DFT results

Formula & Symmetry & Functional & V/N [Å³ per atom] \\
\hline
La$_{2}$Ge$_{2}$Se & No. 166 & GGA-PBEsol & 25.0 \\